DFT results

At the DFT-PBEsol level, dibarium stannate in Pbam (using the Ba2PtO4 cell parameters) shows a softest optical mode frequency at q = 0 (negative if unstable) of 64.85 cm-1.
According to DFT-PBEsol, MgCd3Te3S in Cm has a softest optical mode frequency at q = 0 (negative if unstable) of 39.41 cm-1.
According to HSE12s, HfPdCuSn in F-43m has a softest optical mode frequency at q = 0 (negative if unstable) of 115.0 cm-1.
At the SevenNet-0 (machine-learned potential) level, AlB2-type yttrium disilicide shows a softest optical mode frequency at q = 0 (negative if unstable) of -51.74 cm-1.
At the PET-OMat-S (machine-learned potential) level, CuAgHgSnSe2Te2 in C2 ((010) biaxial strain, ε_∥ = +1.6%, ε_⊥ = 0) shows a softest optical mode frequency at q = 0 (negative if unstable) of 27.30 cm-1.
At the PET-OMAD-S (machine-learned potential) level, Pb3S2Se in Cmcm shows a softest optical mode frequency at q = 0 (negative if unstable) of 26.97 cm-1.
At the DFT-PBEsol level, Ca2PtO4 in Imma shows a softest optical mode frequency at q = 0 (negative if unstable) of 119.2 cm-1.
According to rVV10, In2PbGeTe2 in Cm ((001) biaxial strain, ε_∥ = +3%, ε_⊥ = 0) has a softest optical mode frequency at q = 0 (negative if unstable) of 24.20 cm-1.
At the DFT-HSE06 level, CaMnF6 in R-3 (remark: doubtful: two programs disagree under PBEsol) shows a softest optical mode frequency at q = 0 (negative if unstable) of 56.43 cm-1.
According to DFT-PBEsol, MgScZnNi in F-43m has a softest optical mode frequency at q = 0 (negative if unstable) of 100.3 cm-1, an EPC constant λ of 0.367 and an electron mean free path (EMFP) at 300 K of 6.354 nm.
At the DFT-HSE06 level, Zr2N2Se in P63/mmc (at 12 GPa) shows a softest optical mode frequency at q = 0 (negative if unstable) of 87.05 cm-1.
According to r2SCAN+rVV10, CO in P213 has a softest optical mode frequency at q = 0 (negative if unstable) of 49.38 cm-1.
At the DFT-PBEsol level, BaIr2BP in I4mm shows a softest optical mode frequency at q = 0 (negative if unstable) of 81.73 cm-1, a basal-plane resistivity due to electron-phonon scattering at 300 K of 32.13 micro-ohm cm, a phonon-limited resistivity along the c axis at 300 K of 24.92 micro-ohm cm, an EPC constant λ of 0.218 and an electron mean free path (EMFP) at 300 K of 10.87 nm.
According to MACE-MPA-0 (machine-learned potential), NbRuIrCo in Pmmm (-0.8% (001) biaxial strain) has a softest optical mode frequency at q = 0 (negative if unstable) of 112.5 cm-1.
According to DFT-PBEsol, Cd4HgSe5 in I-4m2 has a softest optical mode frequency at q = 0 (negative if unstable) of 24.00 cm-1, an average κ_L at 300 K of 1.991 W/m-K, a phonon thermal conductivity κ_ph in the plane normal to c at 300 K of 2.209 W/m-K and an isotopically pure lattice thermal conductivity κ_pure at 300 K, averaged over x, y and z of 2.011 W/m-K.
At the HSEsol level, CaLaAuGa in F-43m shows a softest optical mode frequency at q = 0 (negative if unstable) of 59.82 cm-1.